DFT results

Na(110) on NaF(001) (rock salt structure) by r²SCAN+rVV10 (remark: this method failed a lab check: a work of adhesion's change between two substrates) => ideal work of separation (W_sep) 0.17 J/m², effective work of adhesion min(W_sep, 2γ_metal) 0.17 J/m², equilibrium wetting angle θeq 111 deg
Sn0.09375Si0.90625/Ge0.15625Si0.84375 interface on Si(001) by HSE06+SOC => conduction band offset ΔEc (positive if lower in the first layer) 0.073 eV, valence band offset ΔEv (positive if lower in the second layer) 0.236 eV, calculated energy gap of the first layer 0.693 eV, calculated energy gap of the second layer 1.001 eV